First-principles data

1. YSc$_{3}$InN$_{5}$ (Imm2, No. 44): evGW0@PBEsol onset of strong absorption (10 per μm) 2.691 eV, reflectance at 589 nm 26.66 %, refractive index at 589 nm 3.135, extinction coefficient at 589 nm 0.022, refractive index at 193 nm 2.558, extinction coefficient at 193 nm 1.555
2. Ag$_{3}$PSe$_{4}$ (P$\bar{4}$3m, No. 215): SG4 bulk modulus 56 GPa
3. MgSn$_{3}$C (Pm$\bar{3}$m, No. 221): DFT-LDA calculated band gap 0.0 eV
4. elemental silicon (C2/m, No. 12), (010)-plane biaxial strain: +3.6%: r2SCAN meta-GGA lowest optical phonon at the zone centre (negative if imaginary) 111.3 cm⁻¹
5. NbAu5 (Cmmm), +2% biaxial strain in the (001) plane: r2SCAN meta-GGA lattice constant a 4.481 Å, lattice constant b 12.22 Å, lattice constant c 3.899 Å, density 16.77 g/cm³, mean distance to the nearest neighbour 2.791 Å, shortest distance from Nb to its first shell of neighbours 2.793 Å
6. Ba3SrZn2O6 (C2): DFT (PBEsol) (remark: doubtful) hole mass (harmonic mean over directions) 1.527 m_e
7. ScNb$_{3}$C$_{2}$P$_{2}$ (P3m1, No. 156): r2SCAN+rVV10+SOC density of states within about 0.2 eV of the Fermi level 0.221 states/eV per atom
8. TlGaCl$_{6}$ (C2, No. 5): PET-MAD-S 1.6+D3(BJ) (machine-learned potential) shear modulus (Hill average) 9.88 GPa, Young's modulus (Hill average) 25.08 GPa, Poisson's ratio (Hill average) 0.269
9. C2H7N3O2 (P-1): vdW-DF2 electron effective mass 3.21 electron masses
10. C$_{6}$H$_{6}$IP (P2$_{1}$/m, No. 11), -2.4% [010] uniaxial strain: HSE06+D3 volume 14 Å³ per atom
11. Mg$_{2}$Hg$_{2}$S$_{3}$Se (Cmm2, No. 35), constrained to the Mg$_{2}$Cd$_{2}$S$_{3}$Se lattice: DFT (PBEsol) bulk modulus 59 GPa
12. TiNb$_{3}$S$_{8}$ (P$\bar{3}$m1, No. 164), (0001)-plane biaxial strain: -1%: SOGGA11 density of states within about 0.4 eV of the Fermi level 0.478 states/eV per atom